Computed values

We ran PBEsol ΔSCF on r2SCAN+rVV10 geometries on a surface O atom (bonded to H and Si, and to Zr of the adsorbate; donating an H bond to N; level with the adsorbate-free surface's top heavy atom) beside intact adsorbed Zr(NMe2)4 on (OH + H)/Si(100)-(2×1) (one pair per dimer, all OH on one side of the row) (adsorbed at a surface density of 0.85 × 10¹⁴ per cm²) (remark: its lab check passed, but had no case like this; at best metastable, as a reacted form is lower) and found that its O 1s binding energy (referenced to the vacuum level of the adsorbate-free surface, calibrated to one measured line) is 536.37 eV.

When an O atom (bonded to C; accepting an H bond from O; one of 2 alike) of intact adsorbed Mo(CO)6 on hydroxylated monoclinic HfO2(-111), with 2.3 terminal OH and 2.3 bridging OH per nm² (coverage 0.76 per nm²) is calculated with HSE06 ΔSCF on r2SCAN+rVV10 geometries (remark: its lab check passed, but had no case like this; a bond of the surface opens), the O 1s binding energy (referenced to the vacuum level of the adsorbate-free surface, calibrated to one measured line) is 538.41 eV and the ΔE$_B$(O 1s) relative to the substrate line is 3.21 eV.